Calculated properties

1. Ge2HfTiO8 (Immm): GGA-PBEsol density 6.623 g/cm^3, mean NN distance 1.928 Å, unit-cell parameter a 5.931 Å, lattice parameter b 6.450 Å, lattice constant c 6.549 Å, average of the 6 shortest interatomic distances from the Ge site 1.920 Å
2. Al5P2As3 (R3m, No. 160): GGA-PBEsol volume per atom 21.9 Å^3/atom
3. SnGeO2 (Pnma, No. 62): HSE06@PBE theoretical band gap Eg 2.77 eV
4. ScCuTi2O6 (I-42m, No. 121): GGA-PBE (remark: doubtful) effective mass of electrons 1.66 mₑ
5. delafossite PdCoO2 (R-3m, No. 166): r²SCAN (remark: doubtful) average DOS within approximately ±0.2 eV of the Fermi level 0.144 states/eV per atom
6. WTeCrO9 (P3m1, No. 156): PET-MAD-S 1.6 (machine-learned potential) volume per atom 12.9 Å^3/atom
7. SnSeS (P1), +1% biaxial strain in the (001) plane: PET-OMat-S+D3(BJ) (machine-learned potential) elastic strain energy 1.660 meV per atom, average in-plane stress (σxx + σyy)/2 (tensile > 0) 0.979 GPa
8. Y2CNIBr, sheet: LDA (remark: doubtful) work function 4.86 eV